DFT results

Tl2Pb2CuO6 (space group I4/mmm) by SevenNet-l3i5 (machine-learned potential) → volume 15.5 Å³ per atom